Crystal & Space group & Case & Functional & Remark & Result \\
\hline
Li3Ag3PAs & P3m1 & - & PBEsol & - & volume 16.3 Å³/atom \\
cubic lead titanate & Pm-3m, No. 221 & starting symmetry: Pmmm & WC & doubtful: it includes the strain energy of another functional's geometry & energy relative to the Pm-3m structure -0.01 meV/atom \\